TASK predicts that LaH2I (R-3m) (+4.5% shear strain between [11-20] and [1-100]) has a calculated band gap of 3.33 eV.